Simulation summary

Q: What does DFT (PBEsol) give for CdHgTe2 [Pmn21]?
A: The energy of formation is -0.2 eV per atom.

Q: What does DFT (PBEsol) give for orthorhombic NiAgAl [Cmcm] (on the lattice of NiCuAl) (remark: without LO-TO splitting)?
A: The top optical phonon is 429 cm⁻¹.

Task: estimate the DFT (r2SCAN) result for orthorhombic V3Ge2Sn [Imm2] (remark: doubtful).
Answer: density of states within about 0.2 eV of the Fermi level 0.634 states/eV per atom, spin polarisation near the Fermi level -9.33 % and largest spin moment on one atom 2.374 μB

Task: estimate the r2SCAN+rVV10 result for tetragonal ordered CsK0.5Rb0.5Se [P-4m2] (on the lattice of Cs2KRbTe2).
Answer: calculated band gap 1.8 eV

Task: estimate the hybrid DFT (HSE06) result for tetragonal MoNi3Zn2 [P4/mmm].
Answer: density of states within about 0.2 eV of the Fermi level 0.415 states/eV per atom

Q: What does DFT (PBEsol) give for tetragonal BaCaTiSe4 [P4/nbm] (remark: without LO-TO splitting)?
A: The top optical phonon is 359 cm⁻¹.

Q: What does r2SCAN+D3(BJ)-ATM give for orthorhombic FrRb3I4 [Cmmm]?
A: The volume is 52 Å³ per atom.

Task: estimate the DFT (r2SCAN) result for tetragonal BaCo2SbAs [I4mm] (remark: doubtful: the cells may be in different spin or electronic states, so their differences needn't come from the stated change; without LO-TO splitting).
Answer: top optical phonon 285 cm⁻¹

When Sb2Te3 (rhombohedral, R-3m) is measured, the formation enthalpy is -56.5 kJ/mol (298 K).
Task: estimate the DFT (r2SCAN) result for orthorhombic Sb2Te3 [Fdd2].
Answer: energy of formation 0.0 eV per atom

Task: estimate the DFT (r2SCAN) result for cubic AlVO4 [F-43m] (-2% biaxial strain in the (001) plane) (remark: without LO-TO splitting).
Answer: top optical phonon 1069 cm⁻¹

Task: estimate the DFT (PBEsol) result for AgCuAl6 [Fm-3m] (remark: without LO-TO splitting).
Answer: top optical phonon 358 cm⁻¹

Q: What does DFT (PBEsol) give for CoNiTe2O2 [P4mm] (-1.2% biaxial strain in the (001) plane)?
A: The lattice constant a is 3.650 Å, the lattice constant c is 7.734 Å, the density is 6.522 g/cm³, the mean distance to the nearest neighbour is 2.077 Å, the shortest distance from Ni to its first shell of neighbours is 1.894 Å and the longest distance from Ni to its first shell of neighbours is 1.894 Å.

Q: What does DFT (PBEsol) give for VTa3Nb2C6 [P3m1]?
A: The volume is 11 Å³ per atom.

Q: What does PET-MAD-S 1.6 (machine-learned potential) give for rhombohedral MgCN2 [R-3m]?
A: The mean lattice thermal conductivity at 300 K is 23.82 W/(m K), the lattice thermal conductivity across the c axis at 300 K is 22.63 W/(m K), the lattice thermal conductivity along the c axis at 300 K is 26.20 W/(m K) and the mean lattice thermal conductivity at 300 K with a single isotope of each element is 24.69 W/(m K).

Task: estimate the hybrid DFT (HSE06) result for tetragonal AgInBr4 [I-4] (at 3 GPa).
Answer: calculated smallest direct gap 3.234 eV

Task: estimate the WC result for NaCl-type MgSe (remark: doubtful: it includes the strain energy of another functional's geometry).
Answer: energy relative to the zinc blende structure -54.60 meV/atom